First-principles data

compound & space group & system & theory & result \\
\hline
(100) intermetallic YPtZnAl$_2$ surface & I4mm & 12.2 Å film & r2SCAN & mean density of states in a window of roughly ±0.2 eV centred on E$_F$ 0.629 states/eV per atom \\
Ta2Co & I4/mcm & (100) surface, 9.1 Å film & r2SCAN & ⟨d$_{NN}$⟩ 2.506 angstrom; slab thickness between the outermost nuclei 7.590 angstrom; minimum interatomic distance 2.427 angstrom \\